Cu in place of one Si atom 4.5 Å below the Si-terminated hexagonal MoSi2(10-11) surface / rev-vdW-DF2 (remark: this method missed its lab check on pure metals) / reaction energy ΔE for host + Cu(s) → Cu-substituted host + Si(s) 1.09 eV